{"compound": "rhombohedral CuGePAs", "space_group": "R3m, rhombohedral", "method": "LDA", "remark": "doubtful: it includes the strain energy of another functional's geometry", "ΔH_f [eV atom⁻¹]": 0.00}
{"compound": "trigonal HfSnPtSe6", "space_group": "P312, trigonal", "method": "r²SCAN", "m_h* (harmonic average over directions) [m_0]": 0.942}
{"compound": "Ni3In2Se2", "space_group": "R-3m", "system": "-2.25% biaxial strain in the (11-20) plane", "method": "HSE", "calculated E_g [eV]": 0.00}
{"compound": "trigonal Cu3CdZn2O6", "space_group": "P3m1, trigonal", "method": "r2SCAN+D4", "average volume per atom [Å3/atom]": 12.1}